formula, case, method, d(H–C) at the TS (bond formed) [angstrom], d(Hf–N) at the TS (bond formed) [angstrom], TS bond length of the N–H bond that is cleaved [angstrom], length of the shortest of 5 scissile Hf–C bonds in the TS geometry [angstrom], "TS bond length r(Hf–C), longest of 5 bonds broken in the reaction [angstrom]", lower limit of the transition-state imaginary frequency [cm-1]
α-cristobalite SiO2(101) with 4.9 single Si-OH groups per nm², "reaction O-Hf(C5H5)(NMe2)2* + NH3 → O-Hf(NH2)(NMe2)2* + CpH (co-reactant's ligand exchange; following O-H* + HfCp(NMe2)3 → O-Hf(C5H5)(NMe2)2* + HNMe2; the grafted Hf is bonded to one O of the surface), slab model with a 1.63 nm² lateral cell", r²SCAN+rVV10, 1.32, 2.15, 1.43, 4.05, 4.35, 876